Computed values

- monoclinic Cd2Si2P3As [C2, monoclinic]: hybrid DFT (HSE06) calculated smallest direct gap 1.911 eV
- trigonal Mg2Sn4Se5Te [P3m1, trigonal]: DFT (r2SCAN) (remark: doubtful: the gap is so narrow that the bands may be crossed or inverted) calculated smallest direct gap 0.169 eV